We ran revTPSS on an isolated sheet of Hf3S3TeSe2 (remark: doubtful: it includes the strain energy of another functional's geometry) and found that its energy of mixing from HfSTe and HfSSe as such sheets is 2.657 meV/atom.